a-SiO2 (4.1 OH/nm²), reaction O-H* + Ru(PhEt)(Et-chd) → O-Ru(PhEt)(Et-chd·H)* (Ru(PhEt)(Et-chd) = (1-ethyl-1,4-cyclohexadiene)(ethylbenzene)ruthenium) at a full inhibitor layer of (dimethylamino)trimethylsilane (bound by SiMe3(NMe2) + H* → SiC3H9* + C2H7N; 2.8 per nm²), 1.45 nm² surface unit cell; r²SCAN+rVV10 (remark: a spectator ligand has slipped on or left its metal; an unconfirmed saddle; one patch of a glass that a learned potential made; the slab has a lower form); partial charge of the reacting O atom at the transition state from Bader analysis: -1.50 e; partial charge of the reacting H atom at the transition state from Bader analysis: 0.42 e; partial charge of the reacting Ru atom at the transition state from Bader analysis: 0.80 e; partial charge of the reacting C atom at the transition state from Bader analysis: -0.29 e
amorphous HfO2 with 6.7 OH per nm², reaction C4H9S* + H* → BuSH at a full inhibitor layer of butanethiol (bound by BuSH + OH* → C4H9S* + H2O; 3.3 per nm²), 1.19 nm² cell; r²SCAN+rVV10 (remark: one patch of a glass that a learned potential made); partial charge of the reacting O atom at the transition state from Bader analysis: -1.26 e; partial charge of the reacting H atom at the transition state from Bader analysis: 0.29 e; partial charge of the reacting S atom at the transition state from Bader analysis: -0.39 e
amorphous Al2O3 with 7.2 OH per nm², reaction PH3 → PH2* + H*, 1.11 nm² cell; r²SCAN+rVV10 (remark: one patch of a glass that a learned potential made; the slab has a lower form); partial charge of the reacting O atom at the transition state from Bader analysis: -1.47 e; partial charge of the reacting Al atom at the transition state from Bader analysis: 2.57 e; partial charge of the reacting P atom at the transition state from Bader analysis: 1.54 e; partial charge of the reacting H atom at the transition state from Bader analysis: -0.55 e